Calculated properties

1. a-SiO2 (4.1 OH/nm²), C atom (in a molecule with no bond to the surface; bonded to 3 H and N; one of 6 alike) of intact adsorbed ZrCp(NMe2)3, at a coverage of 0.69/nm²: PBEsol ΔSCF on r2SCAN+rVV10 geometries (remark: its lab check passed, but had no case like this; one small patch, and a learned potential made the glass; the surface is metastable, as it has a lower form; at best metastable, as a reacted form is lower) C 1s binding energy (referenced to the vacuum level of the adsorbate-free surface, calibrated to one measured line) 291.27 eV